Simulation summary

With r2SCAN+rVV10, we obtain for a (100)-oriented ZrCoPt2 surface (I4/mmm) (5.8 Å thick) a net magnetic moment μ of 0.38 μB/atom. With MACE-MPA-0 (machine-learned potential), we obtain for Ag7Cu3 (P4/mmm) an elastic stiffness coefficient c44 of 46.73 GPa, a ν (Hill average) of 0.358, a polycrystalline longitudinal sound velocity of 3.633 km s⁻¹, a transverse sound velocity v_t of the polycrystalline aggregate of 1.710 km s⁻¹ and a Debye temperature Θ_D from the average sound velocity of 226.2 K.